Relaxed structures from a DFT study of interstitial Li at the threading edge (a-type) dislocation in SiC (P63mc)

They can include metastable forms and reference structures, such as a clean host or a free molecule. Learned potentials proposed many of the starting structures, and made any amorphous part.

The host after the guest has left (240 C and 240 Si atoms), relaxed in r2SCAN:
480
Lattice="13.9724 -16.1839 0.0157 16.7774 16.1839 -0.0009 0 0 10.0766" pbc="T T T"
Si 21.33 -8.545 0.015
Si 13.528 -5.883 0.01
Si 16.618 -5.838 0.014
Si 19.743 -5.754 0.016
Si 3.002 -3.271 0.005
Si 8.898 -3.329 0.011
Si 11.847 -3.197 0.015
Si 14.891 -3.145 0.02
Si 18.027 -3.049 0.029
Si 24.558 -3.041 0.016
Si 21.308 -2.915 0.012
Si 9.942 -0.522 0.013
Si 12.958 -0.445 0.02
Si 16.02 -0.39 0.042
Si 4.049 2.109 0.011
Si 7.647 2.098 0.028
Si 10.847 2.242 0.013
Si 13.931 2.308 0.017
Si 16.931 2.381 0.013
Si 9.007 4.912 0.007
Si 12.127 4.996 0.008
Si 15.181 5.047 0.007
Si 10.473 7.688 0.002
Si 13.565 7.717 0.002
Si 4.802 -0.774 0.077
Si 7.107 -0.802 0.113
Si 19.215 -0.264 0.146
Si 23.337 -0.275 0.075
C 5.952 -3.474 1.849
C 19.713 2.605 1.819
C 22.667 2.563 1.801
C 14.849 -13.965 1.896
C 13.5 -11.271 1.893
C 16.627 -11.316 1.908
C 10.443 -11.233 1.878
C 9.003 -8.582 1.876
C 12.04 -8.597 1.89
C 15.115 -8.589 1.902
C 18.224 -8.58 1.91
C 21.328 -8.547 1.914
C 7.481 -6.007 1.874
C 10.501 -5.957 1.887
C 13.526 -5.901 1.9
C 16.609 -5.848 1.908
C 19.728 -5.776 1.918
C 22.896 -5.77 1.91
C 8.901 -3.362 1.887
C 3.017 -3.266 1.886
C 11.846 -3.221 1.903
C 14.876 -3.163 1.914
C 21.311 -3.24 1.852
C 18.001 -3.054 1.928
C 24.591 -3.064 1.908
C 7.29 -0.758 1.939
C 4.673 -0.684 1.926
C 1.837 -0.493 1.873
C 10.029 -0.542 1.893
C 12.969 -0.454 1.905
C 15.988 -0.392 1.926
C 26.559 -0.405 1.891
C 29.6 -0.442 1.893
C 23.584 -0.18 1.88
C 4.108 2.095 1.897
C 7.506 2.058 1.909
C 10.776 2.215 1.903
C 13.882 2.298 1.901
C 28.528 2.258 1.882
C 16.855 2.401 1.888
C 25.531 2.353 1.862
C 5.818 4.812 1.897
C 8.976 4.885 1.907
C 12.102 4.973 1.901
C 15.155 5.038 1.893
C 18.145 5.116 1.872
C 21.183 5.149 1.865
C 24.216 5.056 1.858
C 10.468 7.668 1.897
C 13.558 7.7 1.892
C 16.604 7.72 1.884
C 19.645 7.696 1.875
C 22.723 7.655 1.87
C 21.195 10.216 1.872
C 18.171 10.331 1.882
C 12.048 10.392 1.891
C 15.132 10.379 1.886
C 16.812 13.032 1.886
C 13.757 13.065 1.887
C 19.057 -0.142 2.076
Si 13.217 -14.859 2.52
Si 11.926 -12.156 2.516
Si 15.019 -12.185 2.521
Si 10.505 -9.481 2.518
Si 13.564 -9.492 2.524
Si 16.665 -9.501 2.528
Si 19.785 -9.514 2.53
Si 8.999 -6.852 2.52
Si 5.944 -6.815 2.518
Si 12.027 -6.833 2.526
Si 15.087 -6.787 2.531
Si 18.195 -6.738 2.534
Si 21.319 -6.688 2.534
Si 7.449 -4.293 2.516
Si 4.444 -4.25 2.514
Si 10.415 -4.208 2.526
Si 13.402 -4.117 2.534
Si 16.492 -4.038 2.541
Si 26.121 -3.994 2.532
Si 19.678 -3.913 2.549
Si 22.95 -3.925 2.545
Si 5.972 -1.775 2.512
Si 8.722 -1.617 2.526
Si 3.188 -1.505 2.532
Si 11.565 -1.436 2.531
Si 14.552 -1.375 2.543
Si 24.888 -1.266 2.519
Si 28.01 -1.341 2.523
Si 5.718 0.97 2.471
Si 9.284 1.179 2.512
Si 2.373 1.254 2.503
Si 12.437 1.321 2.528
Si 15.471 1.389 2.539
Si 26.938 1.365 2.507
Si 23.986 1.48 2.487
Si 18.39 1.569 2.545
Si 21.192 1.925 2.511
Si 4.209 3.911 2.502
Si 7.419 3.894 2.505
Si 10.591 4.019 2.519
Si 13.679 4.089 2.527
Si 25.672 4.094 2.504
Si 16.692 4.165 2.527
Si 19.673 4.316 2.509
Si 22.684 4.275 2.502
Si 8.926 6.721 2.521
Si 12.032 6.777 2.523
Si 15.094 6.813 2.524
Si 24.24 6.781 2.51
Si 18.121 6.85 2.518
Si 21.179 6.86 2.514
Si 19.659 9.418 2.518
Si 10.476 9.49 2.519
Si 13.579 9.489 2.52
Si 16.633 9.475 2.52
Si 18.261 12.08 2.52
Si 15.249 12.15 2.517
Si 17.065 14.806 2.513
Si 17.642 -1.267 2.586
Si 20.593 -0.193 3.819
C 5.95 -1.864 4.328
C 21.108 1.643 4.268
C 13.262 -14.865 4.42
C 11.942 -12.167 4.412
C 15.035 -12.187 4.421
C 10.504 -9.498 4.409
C 13.569 -9.501 4.42
C 16.671 -9.498 4.431
C 19.787 -9.523 4.439
C 8.996 -6.872 4.403
C 5.939 -6.83 4.398
C 12.021 -6.849 4.417
C 15.081 -6.798 4.431
C 18.204 -6.724 4.441
C 21.319 -6.686 4.443
C 4.438 -4.28 4.386
C 7.449 -4.326 4.391
C 10.407 -4.238 4.408
C 13.376 -4.137 4.428
C 16.47 -4.057 4.445
C 26.161 -4.017 4.434
C 8.741 -1.695 4.405
C 3.229 -1.528 4.406
C 11.508 -1.465 4.425
C 14.461 -1.402 4.436
C 28.068 -1.359 4.418
C 21.929 -1.25 4.402
C 25 -1.317 4.412
C 5.659 1.052 4.418
C 9.253 1.178 4.43
C 2.409 1.258 4.415
C 12.373 1.308 4.433
C 26.979 1.349 4.405
C 15.396 1.368 4.438
C 23.986 1.433 4.381
C 18.281 1.575 4.438
C 4.212 3.921 4.412
C 7.409 3.868 4.42
C 10.574 4.007 4.424
C 13.656 4.073 4.427
C 25.666 4.068 4.399
C 16.665 4.155 4.424
C 22.658 4.198 4.381
C 19.663 4.269 4.389
C 8.918 6.709 4.424
C 12.027 6.765 4.423
C 15.09 6.802 4.418
C 18.119 6.832 4.402
C 21.175 6.836 4.391
C 24.23 6.756 4.395
C 19.658 9.402 4.396
C 10.482 9.478 4.424
C 13.59 9.476 4.417
C 16.642 9.463 4.407
C 15.28 12.136 4.41
C 18.282 12.067 4.399
C 17.116 14.789 4.409
C 22.983 -3.956 4.453
C 19.705 -3.832 4.452
C 17.463 -1.311 4.461
Si 14.876 -13.972 5.044
Si 10.442 -11.258 5.035
Si 13.508 -11.283 5.04
Si 16.632 -11.318 5.041
Si 8.996 -8.603 5.037
Si 12.037 -8.614 5.042
Si 15.112 -8.599 5.046
Si 7.475 -6.029 5.04
Si 10.491 -5.979 5.044
Si 13.511 -5.918 5.049
Si 5.947 -3.52 5.046
Si 3.042 -3.282 5.034
Si 11.811 -3.241 5.049
Si 21.43 -2.966 5.038
Si 4.783 -0.703 5.003
Si 29.657 -0.453 5.049
Si 26.609 -0.423 5.035
Si 23.541 -0.34 4.97
Si 7.494 2.017 5.043
Si 4.106 2.109 5.023
Si 10.743 2.209 5.048
Si 28.552 2.241 5.037
Si 25.53 2.295 5.029
Si 22.611 2.442 5.002
Si 19.696 2.545 5.031
Si 5.816 4.803 5.034
Si 8.964 4.865 5.034
Si 12.086 4.962 5.044
Si 15.135 5.031 5.049
Si 24.199 5.017 5.027
Si 18.14 5.099 5.041
Si 21.177 5.114 5.023
Si 22.717 7.637 5.033
Si 10.466 7.659 5.039
Si 13.558 7.692 5.041
Si 16.607 7.711 5.039
Si 19.646 7.682 5.035
Si 21.192 10.2 5.037
Si 18.182 10.322 5.035
Si 12.064 10.38 5.038
Si 15.147 10.371 5.038
Si 16.847 13.023 5.035
Si 13.798 13.058 5.032
Si 18.229 -8.579 5.051
Si 21.326 -8.552 5.052
Si 16.598 -5.861 5.056
Si 22.907 -5.772 5.054
Si 19.747 -5.741 5.054
Si 8.887 -3.418 5.05
Si 14.833 -3.179 5.057
Si 17.957 -3.065 5.075
Si 24.653 -3.079 5.051
Si 7.256 -1.014 5.098
Si 9.948 -0.561 5.07
Si 1.911 -0.503 5.056
Si 12.878 -0.472 5.061
Si 15.851 -0.412 5.075
Si 18.714 -0.142 5.094
Si 13.829 2.281 5.059
Si 16.78 2.398 5.079
C 14.865 -13.967 6.938
C 13.503 -11.27 6.929
C 16.625 -11.309 6.936
C 10.439 -11.243 6.919
C 9.002 -8.577 6.916
C 12.037 -8.594 6.928
C 15.112 -8.587 6.939
C 18.229 -8.58 6.949
C 7.48 -5.997 6.914
C 10.49 -5.945 6.925
C 13.516 -5.897 6.939
C 5.948 -3.498 6.907
C 3.035 -3.279 6.903
C 8.864 -3.348 6.916
C 11.808 -3.217 6.933
C 14.851 -3.165 6.947
C 5.126 -0.784 6.876
C 6.764 -0.807 6.891
C 2.034 -0.509 6.937
C 9.797 -0.546 6.948
C 12.857 -0.463 6.948
C 26.605 -0.418 6.925
C 29.68 -0.449 6.937
C 23.548 -0.337 6.877
C 4.106 2.113 6.927
C 7.581 2.09 6.941
C 10.789 2.23 6.944
C 28.544 2.25 6.926
C 25.523 2.306 6.909
C 22.618 2.533 6.863
C 19.746 2.565 6.892
C 5.827 4.795 6.935
C 8.99 4.9 6.93
C 12.105 4.985 6.936
C 15.159 5.031 6.936
C 18.156 5.114 6.916
C 24.203 5.057 6.902
C 21.179 5.173 6.888
C 10.466 7.681 6.935
C 13.562 7.705 6.932
C 16.61 7.725 6.922
C 19.643 7.709 6.909
C 22.721 7.672 6.908
C 21.192 10.224 6.91
C 18.177 10.338 6.915
C 12.049 10.398 6.933
C 15.141 10.385 6.925
C 16.843 13.033 6.918
C 13.776 13.068 6.923
C 21.329 -8.55 6.951
C 16.607 -5.851 6.953
C 19.742 -5.745 6.952
C 22.877 -5.739 6.954
C 17.989 -3.073 6.97
C 24.595 -3.061 6.95
C 21.305 -2.866 6.954
C 15.888 -0.407 6.965
C 18.881 -0.307 6.95
C 13.867 2.294 6.95
C 16.853 2.355 6.963
Si 4.573 -2.492 7.546
Si 25.162 0.54 7.548
Si 22.329 0.834 7.532
Si 24.13 3.322 7.526
Si 21.195 3.478 7.53
Si 22.714 5.958 7.548
Si 16.52 -13.111 7.569
Si 13.356 -13.048 7.562
Si 11.99 -10.366 7.559
Si 15.08 -10.39 7.564
Si 18.225 -10.434 7.569
Si 8.964 -10.313 7.552
Si 7.487 -7.711 7.557
Si 10.519 -7.701 7.561
Si 13.564 -7.689 7.566
Si 16.657 -7.672 7.571
Si 19.771 -7.616 7.571
Si 22.872 -7.589 7.576
Si 5.952 -5.181 7.562
Si 8.958 -5.093 7.567
Si 11.963 -5.002 7.566
Si 15.017 -4.965 7.572
Si 18.127 -4.889 7.578
Si 24.484 -4.861 7.572
Si 21.305 -4.778 7.567
Si 7.335 -2.544 7.57
Si 10.239 -2.328 7.569
Si 13.248 -2.254 7.572
Si 16.316 -2.197 7.585
Si 26.251 -2.187 7.567
Si 19.491 -2.057 7.583
Si 23.069 -2.071 7.573
Si 3.752 0.341 7.567
Si 8.082 0.337 7.59
Si 0.558 0.447 7.557
Si 11.224 0.453 7.579
Si 14.282 0.514 7.588
Si 28.209 0.482 7.564
Si 17.289 0.581 7.624
Si 20.101 0.874 7.561
Si 5.836 2.926 7.572
Si 9.121 3.093 7.565
Si 12.272 3.194 7.572
Si 27.076 3.176 7.553
Si 15.312 3.256 7.585
Si 18.247 3.382 7.556
Si 7.385 5.773 7.558
Si 10.516 5.862 7.561
Si 13.609 5.919 7.566
Si 16.637 5.974 7.561
Si 19.656 5.994 7.553
Si 21.185 8.513 7.555
Si 12.016 8.6 7.56
Si 15.093 8.615 7.559
Si 18.138 8.595 7.555
Si 19.723 11.161 7.555
Si 13.628 11.29 7.555
Si 16.698 11.266 7.555
Si 18.418 13.903 7.554
Si 15.376 13.963 7.552
C 8.959 -10.3 9.433
C 7.491 -7.693 9.437
C 10.524 -7.689 9.448
C 5.957 -5.15 9.433
C 8.977 -5.074 9.449
C 4.517 -2.478 9.428
C 7.395 -2.502 9.436
C 3.564 0.369 9.435
C 8.282 0.377 9.446
C 25.04 0.565 9.433
C 22.051 0.869 9.423
C 27.046 3.195 9.436
C 24.111 3.341 9.395
C 18.288 3.393 9.421
C 21.202 3.536 9.395
C 16.65 5.982 9.446
C 19.659 6.015 9.432
C 22.72 5.981 9.425
C 21.19 8.526 9.436
C 18.133 8.603 9.443
C 19.709 11.167 9.444
C 16.681 11.275 9.448
C 18.368 13.915 9.445
C 15.327 13.971 9.447
C 14.435 -15.723 9.456
C 16.492 -13.101 9.471
C 13.324 -13.035 9.456
C 11.981 -10.354 9.45
C 15.072 -10.38 9.465
C 18.226 -10.435 9.475
C 13.568 -7.675 9.462
C 16.663 -7.664 9.473
C 19.77 -7.609 9.477
C 22.873 -7.587 9.478
C 11.981 -4.983 9.461
C 15.037 -4.948 9.471
C 18.142 -4.873 9.483
C 24.467 -4.853 9.473
C 21.304 -4.791 9.47
C 10.293 -2.302 9.458
C 13.304 -2.236 9.47
C 16.377 -2.181 9.486
C 26.199 -2.179 9.467
C 19.57 -2.054 9.521
C 23.006 -2.07 9.49
C 11.34 0.477 9.46
C 14.389 0.533 9.478
C 28.13 0.495 9.453
C 17.46 0.603 9.522
C 20.42 0.891 9.453
C 5.842 2.885 9.469
C 9.156 3.109 9.472
C 12.318 3.21 9.469
C 15.361 3.274 9.466
C 7.387 5.774 9.465
C 10.529 5.871 9.465
C 13.624 5.93 9.46
C 12.014 8.608 9.458
C 15.09 8.623 9.451
C 13.61 11.298 9.452
Si 19.813 2.579 10.035
Si 22.589 2.553 10.018
Si 14.816 -13.961 10.083
Si 13.485 -11.262 10.08
Si 16.61 -11.305 10.087
Si 10.425 -11.231 10.071
Si 8.999 -8.565 10.074
Si 12.036 -8.585 10.08
Si 15.11 -8.579 10.085
Si 18.228 -8.578 10.088
Si 7.482 -5.973 10.079
Si 10.501 -5.935 10.082
Si 22.879 -5.74 10.089
Si 5.949 -3.434 10.064
Si 1.902 -0.496 10.067
Si 26.497 -0.395 10.084
Si 29.594 -0.437 10.084
Si 25.477 2.323 10.057
Si 28.495 2.26 10.074
Si 5.828 4.793 10.074
Si 18.178 5.124 10.07
Si 24.196 5.063 10.056
Si 21.187 5.199 10.067
Si 16.612 7.733 10.077
Si 19.647 7.727 10.074
Si 22.727 7.687 10.071
Si 21.196 10.246 10.076
Si 18.166 10.345 10.076
Si 12.038 10.411 10.075
Si 15.128 10.396 10.075
Si 16.804 13.047 10.076
Si 13.736 13.084 10.074

The defect in the perfect supercell (240 C, 1 Li and 240 Si atoms, charge +1), relaxed in r2SCAN:
481
Lattice="15.3883 -15.992 0 15.3883 15.992 0 0 0 10.0766" pbc="T T T"
Si 18.471 -10.655 -0.001
Si 10.773 2.664 -0.001
Si 6.158 5.332 -0.001
Li 29.238 0.889 1.258
C 13.849 -13.322 1.889
C 16.946 -13.316 1.888
C 12.309 -10.66 1.887
C 15.39 -10.66 1.887
C 18.471 -10.656 1.887
C 7.693 -7.994 1.887
C 10.771 -7.994 1.887
C 13.849 -7.994 1.887
C 16.928 -7.994 1.887
C 20.006 -7.994 1.887
C 6.155 -5.33 1.887
C 9.233 -5.33 1.887
C 12.31 -5.33 1.887
C 15.388 -5.33 1.887
C 18.466 -5.33 1.887
C 21.544 -5.33 1.887
C 24.621 -5.332 1.887
C 4.617 -2.666 1.886
C 7.694 -2.665 1.887
C 10.772 -2.665 1.887
C 13.85 -2.665 1.887
C 16.927 -2.665 1.887
C 20.005 -2.665 1.887
C 23.082 -2.666 1.886
C 26.161 -2.667 1.886
C 0.004 -0.002 1.888
C 3.079 0.001 1.887
C 6.157 0 1.887
C 9.234 0 1.887
C 12.311 0 1.887
C 15.388 0 1.887
C 18.465 0 1.887
C 21.542 0 1.887
C 24.62 0.002 1.886
C 27.696 -0.002 1.888
C 4.623 2.667 1.887
C 7.696 2.665 1.887
C 10.773 2.665 1.887
C 13.85 2.665 1.887
C 16.926 2.665 1.887
C 20.003 2.665 1.887
C 23.076 2.667 1.887
C 26.141 2.677 1.888
C 6.157 5.331 1.887
C 9.234 5.33 1.887
C 12.311 5.329 1.887
C 15.388 5.329 1.887
C 18.465 5.33 1.887
C 21.542 5.331 1.887
C 24.617 5.336 1.887
C 7.695 7.996 1.887
C 10.771 7.993 1.887
C 13.85 7.993 1.887
C 16.928 7.993 1.887
C 20.004 7.996 1.887
C 12.309 10.654 1.887
C 15.39 10.654 1.887
C 18.466 10.66 1.887
C 13.85 13.305 1.888
C 16.927 13.324 1.886
Si 13.849 -11.534 2.52
Si 16.937 -11.534 2.521
Si 9.23 -8.878 2.519
Si 12.309 -8.877 2.519
Si 15.389 -8.877 2.519
Si 18.469 -8.878 2.519
Si 21.545 -8.884 2.519
Si 7.694 -6.217 2.519
Si 10.772 -6.215 2.519
Si 13.849 -6.215 2.519
Si 16.927 -6.215 2.519
Si 20.005 -6.217 2.519
Si 23.081 -6.221 2.518
Si 6.158 -3.555 2.518
Si 9.234 -3.553 2.519
Si 12.311 -3.552 2.519
Si 15.388 -3.552 2.519
Si 18.465 -3.553 2.519
Si 21.541 -3.555 2.518
Si 24.616 -3.558 2.518
Si 1.552 -0.896 2.52
Si 4.623 -0.891 2.518
Si 7.697 -0.889 2.519
Si 10.773 -0.888 2.519
Si 13.85 -0.888 2.519
Si 16.926 -0.888 2.519
Si 20.002 -0.889 2.519
Si 23.076 -0.891 2.518
Si 26.147 -0.896 2.52
Si 3.096 1.778 2.521
Si 6.162 1.777 2.519
Si 9.236 1.776 2.519
Si 12.311 1.776 2.519
Si 15.387 1.776 2.519
Si 18.463 1.776 2.519
Si 21.537 1.777 2.519
Si 24.603 1.779 2.521
Si 4.622 4.445 2.519
Si 7.697 4.442 2.519
Si 10.773 4.441 2.519
Si 13.85 4.44 2.519
Si 16.926 4.441 2.519
Si 20.002 4.442 2.519
Si 23.077 4.445 2.519
Si 26.15 4.458 2.521
Si 9.233 7.105 2.519
Si 12.31 7.104 2.519
Si 15.389 7.104 2.519
Si 18.466 7.105 2.519
Si 21.543 7.108 2.519
Si 10.769 9.766 2.519
Si 13.85 9.766 2.519
Si 16.93 9.766 2.519
Si 20.007 9.771 2.518
Si 12.303 12.421 2.52
Si 15.396 12.421 2.521
Si 18.471 12.433 2.518
Si 15.45 -14.18 2.568
Si 29.238 -0.959 2.567
Si 27.637 1.813 2.567
C 15.395 -14.212 4.434
C 13.849 -11.549 4.412
C 16.929 -11.547 4.414
C 9.232 -8.883 4.413
C 12.31 -8.882 4.412
C 15.388 -8.882 4.412
C 18.467 -8.883 4.413
C 21.544 -8.884 4.413
C 7.694 -6.218 4.413
C 10.772 -6.218 4.413
C 13.849 -6.218 4.413
C 16.927 -6.218 4.413
C 20.005 -6.219 4.413
C 23.082 -6.22 4.413
C 6.156 -3.554 4.413
C 9.233 -3.554 4.413
C 12.311 -3.553 4.413
C 15.388 -3.553 4.413
C 18.466 -3.554 4.413
C 21.543 -3.554 4.413
C 24.62 -3.555 4.412
C 1.54 -0.889 4.412
C 4.618 -0.889 4.412
C 7.695 -0.889 4.413
C 10.772 -0.889 4.413
C 13.85 -0.889 4.413
C 16.927 -0.889 4.413
C 20.004 -0.889 4.413
C 23.081 -0.889 4.412
C 26.16 -0.889 4.412
C 29.238 -0.896 4.434
C 3.081 1.777 4.414
C 6.157 1.776 4.413
C 9.234 1.776 4.413
C 12.311 1.776 4.413
C 15.388 1.776 4.413
C 18.465 1.777 4.413
C 21.542 1.777 4.413
C 24.618 1.778 4.414
C 27.693 1.781 4.434
C 4.618 4.443 4.414
C 7.695 4.442 4.413
C 10.772 4.441 4.413
C 13.85 4.441 4.413
C 16.927 4.441 4.413
C 20.004 4.442 4.413
C 23.081 4.443 4.413
C 26.158 4.445 4.414
C 9.233 7.107 4.413
C 12.311 7.106 4.413
C 15.389 7.106 4.413
C 18.466 7.107 4.413
C 21.544 7.108 4.413
C 10.771 9.771 4.413
C 13.85 9.771 4.413
C 16.928 9.771 4.413
C 20.006 9.772 4.413
C 12.31 12.435 4.414
C 15.39 12.435 4.414
C 18.468 12.437 4.412
Si 13.849 -13.317 5.045
Si 16.942 -13.318 5.046
Si 12.307 -10.654 5.036
Si 15.391 -10.654 5.036
Si 18.471 -10.657 5.038
Si 7.692 -7.994 5.037
Si 10.77 -7.992 5.037
Si 13.849 -7.991 5.037
Si 16.929 -7.992 5.037
Si 20.007 -7.994 5.037
Si 6.156 -5.331 5.037
Si 9.233 -5.329 5.037
Si 12.31 -5.328 5.037
Si 15.389 -5.328 5.037
Si 18.466 -5.329 5.037
Si 21.543 -5.331 5.037
Si 24.62 -5.334 5.037
Si 4.62 -2.667 5.036
Si 7.696 -2.665 5.037
Si 10.773 -2.665 5.037
Si 13.85 -2.664 5.037
Si 16.927 -2.665 5.037
Si 20.003 -2.665 5.037
Si 23.079 -2.667 5.036
Si 26.156 -2.672 5.035
Si 0.008 -0.005 5.044
Si 3.085 -0.001 5.035
Si 6.16 0 5.037
Si 9.235 0 5.037
Si 12.311 0 5.037
Si 15.388 0 5.037
Si 18.464 0 5.037
Si 21.539 0 5.037
Si 24.614 -0.001 5.035
Si 27.691 -0.005 5.044
Si 4.624 2.667 5.038
Si 7.698 2.665 5.037
Si 10.773 2.665 5.037
Si 13.85 2.664 5.037
Si 16.926 2.665 5.037
Si 20.001 2.666 5.037
Si 23.075 2.668 5.038
Si 26.145 2.674 5.046
Si 6.159 5.332 5.037
Si 9.235 5.329 5.037
Si 12.311 5.328 5.037
Si 15.388 5.328 5.037
Si 18.465 5.33 5.037
Si 21.54 5.332 5.037
Si 24.616 5.336 5.038
Si 7.695 7.995 5.037
Si 10.772 7.992 5.037
Si 13.85 7.991 5.037
Si 16.928 7.992 5.037
Si 20.004 7.995 5.037
Si 12.31 10.654 5.038
Si 15.39 10.654 5.038
Si 18.468 10.658 5.037
Si 13.85 13.309 5.046
Si 16.932 13.32 5.035
C 13.85 -13.324 6.932
C 16.933 -13.323 6.929
C 12.31 -10.657 6.923
C 15.389 -10.657 6.923
C 18.468 -10.66 6.927
C 7.694 -7.995 6.926
C 10.771 -7.994 6.925
C 13.85 -7.994 6.925
C 16.928 -7.994 6.925
C 20.005 -7.995 6.926
C 6.156 -5.331 6.925
C 9.233 -5.33 6.925
C 12.311 -5.33 6.926
C 15.388 -5.33 6.926
C 18.466 -5.33 6.926
C 21.543 -5.331 6.925
C 24.62 -5.332 6.925
C 4.618 -2.666 6.925
C 7.695 -2.665 6.925
C 10.772 -2.665 6.926
C 13.85 -2.665 6.926
C 16.927 -2.665 6.926
C 20.004 -2.665 6.925
C 23.081 -2.666 6.925
C 26.157 -2.668 6.923
C 0.002 -0.002 6.932
C 3.082 -0.001 6.923
C 6.157 0 6.925
C 9.234 0 6.926
C 12.311 0 6.926
C 15.388 0 6.926
C 18.465 0 6.926
C 21.542 0 6.925
C 24.617 -0.001 6.923
C 27.697 -0.001 6.932
C 4.619 2.666 6.927
C 7.695 2.665 6.926
C 10.772 2.665 6.926
C 13.85 2.665 6.926
C 16.927 2.665 6.926
C 20.004 2.665 6.926
C 23.08 2.666 6.926
C 26.155 2.669 6.928
C 6.156 5.331 6.926
C 9.233 5.33 6.926
C 12.311 5.33 6.926
C 15.388 5.33 6.926
C 18.466 5.33 6.926
C 21.543 5.331 6.926
C 24.62 5.332 6.926
C 7.694 7.995 6.926
C 10.771 7.994 6.926
C 13.85 7.994 6.926
C 16.928 7.995 6.926
C 20.005 7.996 6.926
C 12.31 10.659 6.926
C 15.389 10.659 6.926
C 18.467 10.66 6.925
C 13.85 13.32 6.929
C 16.93 13.324 6.923
Si 12.302 -12.428 7.547
Si 15.397 -12.428 7.547
Si 27.695 -1.789 7.547
Si 1.552 0.891 7.547
Si 26.147 0.891 7.546
Si 29.238 0.888 7.546
Si 15.393 14.203 7.547
Si 18.475 -12.433 7.559
Si 10.768 -9.767 7.555
Si 13.849 -9.767 7.555
Si 16.931 -9.767 7.556
Si 20.009 -9.77 7.557
Si 9.231 -7.105 7.556
Si 12.31 -7.104 7.556
Si 15.389 -7.104 7.556
Si 18.468 -7.105 7.557
Si 21.545 -7.107 7.557
Si 4.618 -4.444 7.556
Si 7.695 -4.442 7.557
Si 10.772 -4.441 7.557
Si 13.85 -4.44 7.557
Si 16.927 -4.441 7.557
Si 20.004 -4.442 7.557
Si 23.081 -4.444 7.556
Si 26.158 -4.449 7.555
Si 3.083 -1.78 7.554
Si 6.158 -1.777 7.556
Si 9.235 -1.777 7.557
Si 12.311 -1.776 7.557
Si 15.388 -1.776 7.557
Si 18.465 -1.777 7.557
Si 21.541 -1.777 7.556
Si 24.617 -1.78 7.554
Si 4.623 0.889 7.555
Si 7.698 0.888 7.557
Si 10.773 0.888 7.557
Si 13.85 0.888 7.557
Si 16.926 0.888 7.557
Si 20.001 0.888 7.556
Si 23.076 0.889 7.555
Si 6.16 3.555 7.557
Si 9.235 3.553 7.557
Si 12.311 3.552 7.557
Si 15.388 3.552 7.557
Si 18.464 3.553 7.557
Si 21.539 3.555 7.557
Si 24.613 3.559 7.558
Si 7.696 6.219 7.557
Si 10.773 6.217 7.557
Si 13.85 6.216 7.557
Si 16.927 6.217 7.557
Si 20.003 6.219 7.557
Si 23.079 6.222 7.557
Si 9.233 8.881 7.556
Si 12.31 8.879 7.557
Si 15.389 8.879 7.557
Si 18.466 8.882 7.556
Si 21.543 8.885 7.557
Si 13.85 11.539 7.558
Si 16.93 11.543 7.555
C 12.298 -12.423 9.443
C 15.401 -12.423 9.444
C 27.693 -1.795 9.443
C 1.558 0.892 9.443
C 26.141 0.893 9.443
C 29.238 0.889 9.448
C 15.394 14.196 9.443
C 18.469 -12.436 9.454
C 10.768 -9.768 9.451
C 13.85 -9.77 9.451
C 16.931 -9.768 9.451
C 20.007 -9.772 9.451
C 9.232 -7.106 9.451
C 12.31 -7.106 9.451
C 15.389 -7.106 9.451
C 18.468 -7.106 9.451
C 21.544 -7.107 9.451
C 4.617 -4.443 9.451
C 7.694 -4.442 9.451
C 10.772 -4.442 9.451
C 13.85 -4.442 9.451
C 16.927 -4.442 9.451
C 20.005 -4.442 9.451
C 23.082 -4.443 9.451
C 26.158 -4.448 9.45
C 3.08 -1.778 9.45
C 6.157 -1.777 9.451
C 9.233 -1.777 9.451
C 12.311 -1.777 9.451
C 15.388 -1.777 9.451
C 18.466 -1.777 9.451
C 21.543 -1.777 9.451
C 24.619 -1.778 9.45
C 4.623 0.889 9.45
C 7.697 0.889 9.451
C 10.773 0.888 9.451
C 13.85 0.888 9.451
C 16.926 0.888 9.451
C 20.003 0.889 9.451
C 23.076 0.889 9.45
C 6.158 3.555 9.451
C 9.234 3.553 9.451
C 12.311 3.553 9.451
C 15.388 3.553 9.451
C 18.465 3.553 9.451
C 21.541 3.555 9.451
C 24.618 3.556 9.453
C 7.695 6.219 9.451
C 10.772 6.218 9.451
C 13.85 6.217 9.451
C 16.927 6.218 9.451
C 20.004 6.219 9.451
C 23.08 6.22 9.451
C 9.233 8.882 9.451
C 12.311 8.881 9.451
C 15.388 8.881 9.451
C 18.466 8.882 9.451
C 21.543 8.885 9.451
C 13.849 11.546 9.453
C 16.929 11.544 9.45
Si 13.849 -13.255 10.024
Si 0.061 -0.036 10.024
Si 27.638 -0.035 10.024
Si 16.937 -13.321 10.073
Si 12.304 -10.643 10.074
Si 15.395 -10.643 10.074
Si 7.693 -7.994 10.075
Si 10.77 -7.989 10.075
Si 13.849 -7.988 10.075
Si 16.929 -7.989 10.075
Si 20.006 -7.994 10.075
Si 6.157 -5.331 10.075
Si 9.233 -5.328 10.075
Si 12.311 -5.327 10.075
Si 15.388 -5.327 10.075
Si 18.466 -5.328 10.075
Si 21.542 -5.331 10.075
Si 24.617 -5.336 10.075
Si 4.622 -2.668 10.074
Si 7.697 -2.666 10.075
Si 10.773 -2.664 10.075
Si 13.849 -2.664 10.075
Si 16.926 -2.664 10.075
Si 20.002 -2.666 10.075
Si 23.077 -2.669 10.074
Si 26.148 -2.68 10.074
Si 3.096 -0.003 10.074
Si 6.162 -0.001 10.075
Si 9.236 0 10.075
Si 12.312 0 10.075
Si 15.388 0 10.075
Si 18.463 0 10.075
Si 21.536 -0.001 10.075
Si 24.603 -0.004 10.074
Si 4.624 2.667 10.075
Si 7.698 2.665 10.075
Si 13.85 2.664 10.075
Si 16.926 2.664 10.075
Si 20.001 2.665 10.075
Si 23.075 2.667 10.075
Si 26.15 2.671 10.073
Si 9.234 5.329 10.075
Si 12.311 5.328 10.075
Si 15.388 5.328 10.075
Si 18.465 5.329 10.075
Si 21.541 5.332 10.075
Si 24.617 5.337 10.075
Si 7.694 7.994 10.075
Si 10.771 7.992 10.075
Si 13.849 7.991 10.075
Si 16.928 7.992 10.075
Si 20.005 7.994 10.075
Si 12.308 10.654 10.075
Si 15.391 10.654 10.075
Si 18.47 10.656 10.075
Si 13.849 13.315 10.073
Si 16.939 13.312 10.074
